Calculations on Mg$_7$Se$_3$Te$_4$ (R3m, rhombohedral) with r2SCAN yield a hole mass (harmonic mean over directions) of 0.606 m_e.
Calculations on Ba$_2$ScAgO$_4$ (P4/mmm, tetragonal) with mBJ yield a hole mass (harmonic mean over directions) of 1.162 m_e.